{"formula": "4H-SiC", "case": "complex of Sc at the Si position and a F interstitial defect, 4H host, nearly Cs-symmetric S = 1/2 center at the silicon k site, net charge +1", "xc": "PBEsol on HSE06 geometries", "combined contribution of all carbon atoms to the net spin magnetisation [electrons]": 0.82, "combined contribution of all fluorine atoms to the net spin magnetisation [electrons]": 0.02, "combined contribution of all scandium atoms to the net spin magnetisation [electrons]": 0.10, "combined contribution of all silicon atoms to the net spin magnetisation [electrons]": 0.07}